Calculated properties

We ran ωB97M-V//ωB97X-D3(BJ) on the gas-phase ligand exchange SiH2I2 + SiH2I2 → SiHI3 + SiH3I (remark: not checked against measurements) and found that its activation enthalpy at 298 K (from separated reactants, singlet path) is 169.5 kJ/mol.

When the antipolar Pbca phase of HfO2 with La substituted on 12.5% of the cation sites and 3.12% of the O sites vacant for charge compensation (-2% biaxial strain relative to the polar phase's (001) plane, lowest-energy orientation for this phase, one Hf28La4O62 SQS cell) is calculated with r2SCAN+rVV10 (remark: not checked against measurements; the polar phase is strongly distorted), the energy relative to the polar Pca21 film is -34.2 meV per formula unit.

When a surface Cu atom (bonded to 9 Cu, and to Si of the adsorbate; level with the adsorbate-free surface's top heavy atom; one of 2 alike) beside the adsorbed product of the step SiH2Cl* → SiH2* + Cl* (earlier: SiH2Cl2 dissociates at its bond to Cl) on adsorbate-free Cu(111) (1.14 nm⁻² coverage) is calculated with r2SCAN on r2SCAN+rVV10 geometries (remark: the product may have lower forms), the Bader charge of Cu (ground state) is -0.12 e, the Bader charge of Cu (with the core hole, counting its charge) is 0.40 e and the range of the initial-state Cu 2p3/2 shifts over the like atoms (highest less lowest) is 0.16 eV.

We ran LAK on r2SCAN geometries on bulk InP (F-43m) in which 3.12% of the indium sites are occupied by titanium (impurity density 6.1×10²⁰ cm⁻³) (neutral-dopant supercell, cell held at the pristine r2SCAN+rVV10 lattice, point symmetry -42m at the site, spin-orbit coupling omitted) (remark: not checked against measurements; another form is close in energy, and other methods may prefer it; other states lie between the host-like edges) and found that its calculated change in the band gap on doping (between the host-like band edges) is 0.140 eV.

We ran r2SCAN+rVV10 on a C atom (bonded to H, N and C; C-N 1.34 Å, C-C 1.41 Å) of intact adsorbed pyrrole on bare Ge(100) p(2×2) surface with tilted dimers (0.78 nm⁻² coverage) and found that its bond length C-H is 1.08 Å and its height above the adsorbate-free surface's top heavy atom is 1.3 Å.

When CH3O adsorbed on the (211) face of iridium already covered with 1.6 cyclopentadienyl ligands per square nanometer (slab area 1.82 × 10⁻¹⁴ cm² per cell) is calculated with rev-vdW-DF2, the shortest bond from adsorbate O to surface Ir is 2.10 Å, the C-H bond length within the adsorbate is 1.10 Å and the C-O bond length within the adsorbate is 1.44 Å.

When Si on the Hf site neighboring O-site N (Si_{Hf}–N_{O}) in zircon-type hafnium silicate (charge -2, spin 1/2, about C1 symmetry, nucleus: Si with 1 N at 1.68 Å and 2 O at 1.77 to 1.79 Å, part of the defect and with the most spin) is calculated with HSE06 (remark: the isotropic part lacks core polarization), the isotropic ²⁹Si hyperfine coupling a is -2092 MHz and the axial ²⁹Si hyperfine coupling b (A∥ = a + 2b) is -59.3 MHz.

We ran HSE06-D3(BJ)//r2SCAN+rVV10 on the reaction N-H* + In(NMe2)3 → N-In(NMe2)2* + HNMe2 (first ligand exchange) on (0001)-oriented beta-Si3N4 with surface concentrations of 6.0 NH2/nm2 and 6.0 NH/nm2 (simulation box cross-sectional area: 1.50 nm2) (remark: r2SCAN+rVV10 missed its lab check on barriers) and found that its activation barrier (from the adsorbed state) is 0.51 eV, its transition-state energy (relative to the separated reactants) is -1.02 eV, its reverse barrier (from the adsorbed products) is 0.84 eV and its overall barrier (largest rise from any state to a later one, desorption included) is 0.53 eV.

When one Nb atom on a free-standing 1H-MoSe2 sheet with an O impurity on one Se site of the upper surface is calculated with rev-vdW-DF2 on r2SCAN+rVV10 geometries (remark: the same calculation in r2SCAN+rVV10 missed its lab check; at its deepest site the atom has taken the place of one Mo, which it pushed off; a lower state that displaces an atom of the sheet isn't counted), the binding energy (at its deepest site, against the free atom, positive if bound) is 4.22 eV and the energy relative to an adatom on the pristine sheet (at its deepest site) is -1.75 eV.

When gaseous Ta(CH2Ph)Cl4 (name: (benzyl)tetrachlorotantalum) is calculated with G0W0@ωB97X-D3(BJ)//ωB97X-D3(BJ) (remark: not checked against measurements), the binding energy of occupied level 25 (counted from the highest, with levels of like energy grouped) is 24.1 eV, the binding energy of occupied level 26 (counted from the highest, with levels of like energy grouped) is 24.4 eV, the binding energy of occupied level 27 (counted from the highest, with levels of like energy grouped) is 24.6 eV, the binding energy of occupied level 28 (counted from the highest, with levels of like energy grouped) is 25.1 eV and the binding energy of occupied level 29 (counted from the highest, with levels of like energy grouped) is 27.1 eV.

When the reaction Al(C2H5)3* → Al(C2H5)2* + C2H5* on Al-terminated γ-TiAl(110) precovered with 7.3 Br per nm² (slab area 1.37 × 10⁻¹⁴ cm² per cell) is calculated with rev-vdW-DF2 (remark: this method missed its lab check on clean surfaces' barriers; the layer has a lower arrangement that the search missed; the saddle has no imaginary mode on a rigid slab; the surface itself rearranges; may include a further rebuilding of the surface; any barrier to entering the layer is left out; the saddle is mainly another motion than the bond's breaking), the energy of the transition state relative to the gas-phase reactant is -0.90 eV.

When the addition WO2Cl2(g) + GeH4(g) → W(GeH3O)(OH)Cl2(g) is calculated with ωB97M-V//ωB97X-D3(BJ) (remark: not checked against measurements; strong spin-orbit coupling is left out), the reaction enthalpy at 298 K is 54.0 kJ/mol, the Gibbs energy of reaction at 100 °C and 1 bar is 94.3 kJ/mol, the Gibbs energy of reaction at 200 °C and 1 bar is 106.4 kJ/mol, the Gibbs energy of reaction at 300 °C and 1 bar is 118.4 kJ/mol and the Gibbs energy of reaction at 400 °C and 1 bar is 130.4 kJ/mol.

We ran DD-PBE0 on HSE06 geometries on Mg-site Ga neighboring Mg-site B (Ga_{Mg}–B_{Mg}) in rock-salt magnesium oxide (charge +1, spin 1/2, about Cs symmetry, nucleus: O with 6 Mg at 2.09 to 2.12 Å, 2.99 Å from the atom with the most spin) (remark: this charge is never the stable one) and found that its isotropic ¹⁷O hyperfine coupling a is -6.04 MHz, its axial ¹⁷O hyperfine coupling b (A∥ = a + 2b) is -0.35 MHz, its quadrupole coupling eQVzz/h of ¹⁷O is 0.45 MHz and its net spin on the atom (in its Voronoi cell) is 0.002 electrons.

When a C atom (in C4H10AlO; bonded to 3 H and C, and to Cu of the surface) of reacted AlMe2(OiPr) (split into C4H10AlO (on Cu and O) and CH3 (on O)) on bare Cu2O(111) (coverage 0.81 per nm²) is calculated with r2SCAN ΔSCF on r2SCAN+rVV10 geometries (remark: not checked against measurements; another termination may be more stable; the surface is metastable, as it has a lower form; includes a rearrangement of the slab; other products may be lower), the core-level C 1s binding-energy shift (relative to C bonded to 3 H and C in gaseous AlMe2(OiPr)) is 0.04 eV, the initial-state part of the C 1s shift (relative to C bonded to 3 H and C in gaseous AlMe2(OiPr)) is 2.23 eV and the final-state (screening) part of the C 1s shift (relative to C bonded to 3 H and C in gaseous AlMe2(OiPr)) is -2.19 eV.

We ran RPBE//rev-vdW-DF2 on the reaction Mo((CH3)3CN)2(N(CH3)2)2* → Mo((CH3)3CN)2(N(CH3)2)* + N(CH3)2* on Si-terminated tetragonal MoSi2(112) precovered with 4.8 CH3 per nm² (slab area 1.65 × 10⁻¹⁴ cm² per cell) (remark: the surface itself rearranges; the layer rearranges into a higher form than its reference, and a lower one may exist) and found that its energy of the transition state relative to the gas-phase reactant is 5.61 eV.

We ran r2SCAN on polar o-HfO2 co-doped on the cation sublattice with Y (6.25%) and W (3.12%) (σ = 0, single SQS configuration, Hf29Y2WO64) and found that its mean static permittivity (at fixed strain) is 22.6, its static permittivity along the long axis a (at fixed strain) is 19.8, its static permittivity along b (at fixed strain) is 25.0 and its static permittivity along the polar axis c (at fixed strain) is 23.1.

We ran ωB97M-V/SMD//B3LYP-D4 with no outer waters on [WF3(OH)(H2O)2] dissolved in water (octahedral structure, 2S + 1 = 3) and found that its HOMO energy is -7.547 eV, its LUMO energy (may be a diffuse state) is 0.645 eV, its continuum solvation energy is -173.8 kJ/mol and its dipole moment is 14.71 D.

We ran a mean-field microkinetic model on rev-vdW-DF2 (worse than guessing on published processes) on Rh-on-Rh(100) thermal ALD (Rh(hfac)(CO)2 → O3 → H2) (doses: 10 Pa for 2 s then 100 Pa for 10 s then 100 Pa for 10 s, with 5 s purges, hfac: hexafluoroacetylacetonate) (remark: this model missed its lab check; the model has no sink for the precursor's carbon, so any that stays limits growth; saturation is unsure, as dense layers rebuild the surface; the precursor may go on decomposing, so the real window may end far lower; the film may be impure) and found that its lowest temperature of the ALD window (scanned from 50 to 400 °C) is 50 °C.

When a Ga monovacancy neighboring As on the Ga site (V_{Ga}–As_{Ga}) in ZB gallium arsenide (charge 0, spin 1/2, about C1 symmetry, nucleus: As with 4 Ga at 2.45 to 2.48 Å, 4.05 Å from the atom with the most spin) is calculated with DD-PBE0 on HSE06 geometries (remark: probably depends on the cell's size), the quadrupole coupling eQVzz/h of ⁷⁵As is 12.1 MHz and the net spin on the atom (in its Voronoi cell) is 0.047 electrons.

When Hf-site Sn neighboring Hf-site Sn (Sn_{Hf}–Sn_{Hf}) in baddeleyite-type hafnium oxide (global-minimum configuration found for each charge state) is calculated with HSE06 (remark: the supercell may bias an open shell's anisotropy; not checked against measurements), the lowest principal value of the elastic dipole (positive if it expands the crystal) (charge +1, Fermi level at the valence band top) is -4.0 eV, the middle principal value of the elastic dipole (positive if it expands the crystal) (charge +1, Fermi level at the valence band top) is 2.1 eV and the highest principal value of the elastic dipole (positive if it expands the crystal) (charge +1, Fermi level at the valence band top) is 6.6 eV.

When the reaction AlH(Me-amd)* → Al(Me-amd)* + H* on Al/Ru-terminated RuAl(110) (Me-amd: N,N'-dimethylacetamidinate) is calculated with optB88-vdW//rev-vdW-DF2 (remark: this method puts whole depositions too far uphill), the reaction energy (each species adsorbed separately) is 0.18 eV.

We ran r2SCAN on arsenic on the silicon sublattice at the C-core 90° Shockley partial dislocation in silicon carbide (F-43m, #216) (Burgers vector 1/6⟨112⟩, line along ⟨110⟩, glide plane (111), core structure: glide set, with the double-period reconstruction, one defect per 12.3 Å of line) (remark: this method missed its lab check in Si) and found that its binding energy to the dislocation (positive if they attract, charge +1) is 0.26 eV.

We ran HSE06 on Zr-site Nb (Nb_{Zr}) in monoclinic zirconia (charge 0, spin 1/2, about C1 symmetry, nucleus: O with 2 Zr at 2.07 to 2.08 Å and 1 Nb at 2.08 Å, 2.08 Å from the atom with the most spin) and found that its isotropic ¹⁷O hyperfine coupling a is 2.41 MHz, its axial ¹⁷O hyperfine coupling b (A∥ = a + 2b) is -2.07 MHz, its net spin on the atom (in its Voronoi cell) is 0.014 electrons and its net p spin on the atom (in its PAW sphere) is -0.002 electrons.

We ran rev-vdW-DF2 on an ordered monolayer of the carboxylic acid C12H24O3 (R-COOH → RCOO* + ½ H2, R = 11-hydroxyundecyl) on bare Co(0001) substrate (grafting density 4.76 molecules/nm², 1 per simulation cell) (remark: not checked against measurements) and found that its reaction energy per molecule (from the uncoated surface and the gas, negative if favourable) is -1.98 eV, its reaction energy per area (from the uncoated surface and the gas, negative if favourable) is -9.4 eV/nm² and its work function of the uncoated surface is 5.23 eV.